Q: What does DFT (LDA) give for Pb6SSe2Te3 (space group C2, no. 5)?
A: The calculated Eg is 0.46 eV.

Q: What does WC give for PbMoO3 (space group Pm-3m, no. 221) (under 20 GPa)?
A: The calculated Eg is 0.00 eV.

Task: estimate the DFT-PBEsol result for ordered Sn0.25Si0.75 (space group Fmm2, no. 42) (-1.5% isotropic strain within the (010) plane).
Answer: calculated Eg 0.00 eV

Task: estimate the DFT-PBEsol result for ReTaAs3 (space group Cm) (+1% biaxial strain in the (100) plane).
Answer: calculated Eg 0.00 eV

Q: What does DFT-PBE give for B3N2P (space group Imm2, no. 44) (+1.5% shear, axes [001] and [100])?
A: The calculated Eg is 0.73 eV.

Task: estimate the DFT (LDA) result for cubic perovskite lanthanum aluminate.
Answer: calculated Eg 3.26 eV
When LaAlO3 (perovskite, R-3c) is measured, the band gap is 5.6 eV.

Task: estimate the TPSS result for MoN (space group P-62m).
Answer: calculated Eg 0.00 eV
In experiments on MoN (phase not stated), the band gap is 0 eV (a metal, no gap).

Q: What does HSE06@PBE give for Sb2SSeI2 (space group Pmn21) (+3.6% shear strain between [100] and [001])?
A: The calculated Eg is 2.09 eV.